First-principles data

CrMnPt$_{6}$ in P4/mmm, biaxial ε$_{∥}$ = +2%, (110) plane
functional: LDA
net magnetic moment: 0.83 μB/atom